K2CuCr2O8·2H2O (P-1); hybrid DFT (HSE06); sizes of the largest moments within atomic spheres (Cu) 0.78 μB
Tl2IrBr2F4 (C2/m); hybrid DFT (HSE06); sizes of the largest moments within atomic spheres (Ir) 0.54 μB
CoFeBr6 (C2/m); hybrid DFT (HSE06); sizes of the largest moments within atomic spheres (Fe) 4.05 μB; sizes of the largest moments within atomic spheres (Co) 2.31 μB; sizes of the largest moments within atomic spheres (Br) 0.12 μB
Ba3Ti4O9 (C2); hybrid DFT (HSE06); sizes of the largest moments within atomic spheres (Ti) 0.65 μB
Mg6NiMnO8 (P4/mmm); hybrid DFT (HSE06); sizes of the largest moments within atomic spheres (Mn) 4.16 μB; sizes of the largest moments within atomic spheres (Ni) 1.69 μB
CsMoF5 (C2/c); hybrid DFT (HSE06); sizes of the largest moments within atomic spheres (Mo) 1.07 μB
NaMn2Cl6 (C2/m); hybrid DFT (HSE06); sizes of the largest moments within atomic spheres (Mn) 4.17 μB
Sr2AsN2 (C2/m); hybrid DFT (HSE06); sizes of the largest moments within atomic spheres (N) 0.15 μB
K6TlF12 (R-3); hybrid DFT (HSE06); sizes of the largest moments within atomic spheres (F) 0.48 μB
ErCu(TeO3)2Cl (P21/c); hybrid DFT (HSE06) (remark: 4f moments left out); sizes of the largest moments within atomic spheres (Cu) 0.75 μB
MgTi2O4 (P1); hybrid DFT (HSE06); sizes of the largest moments within atomic spheres (Ti) 0.69 μB
ZnNiTiO(PO4)2 (Pnma); hybrid DFT (HSE06); sizes of the largest moments within atomic spheres (Ni) 1.72 μB
NaLiIrF6 (P-31c); hybrid DFT (HSE06); sizes of the largest moments within atomic spheres (Ir) 0.55 μB
Co3AsO8 (C2/m); hybrid DFT (HSE06); sizes of the largest moments within atomic spheres (Co) 1.02 μB
sillenite Bi25FeO40 (P23); hybrid DFT (HSE06); sizes of the largest moments within atomic spheres (Fe) 3.81 μB; sizes of the largest moments within atomic spheres (O) 0.16 μB
cubic perovskite TlCoF3; hybrid DFT (HSE06); sizes of the largest moments within atomic spheres (Co) 2.66 μB
Ba3TiTa2O9 (P-1); hybrid DFT (HSE06); sizes of the largest moments within atomic spheres (Ti) 1.08 μB
Li2NiP2O7 (P21); hybrid DFT (HSE06); sizes of the largest moments within atomic spheres (Ni) 1.74 μB
Ac2MnN4 (P21/m); hybrid DFT (HSE06); sizes of the largest moments within atomic spheres (Mn) 0.88 μB
Cu(IO3)2·2H2O (P21/c); hybrid DFT (HSE06); sizes of the largest moments within atomic spheres (Cu) 0.79 μB
DyCrTeO6 (P-31c); hybrid DFT (HSE06) (remark: 4f moments left out); sizes of the largest moments within atomic spheres (Cr) 2.45 μB
K2NiF4-type Rb2NiF4; hybrid DFT (HSE06); sizes of the largest moments within atomic spheres (Ni) 1.75 μB
MgFe2PaO6 (R3); hybrid DFT (HSE06); sizes of the largest moments within atomic spheres (Fe) 3.95 μB; sizes of the largest moments within atomic spheres (O) 0.10 μB
C10H8CaCuO11 (C2/c); hybrid DFT (HSE06); sizes of the largest moments within atomic spheres (Cu) 0.78 μB